Calculations on Be3 O4 Zn1 (Amm2) with DFT (PBE) (remark: without LO-TO splitting) yield a highest-frequency Γ mode without LO–TO splitting of 885 cm⁻¹.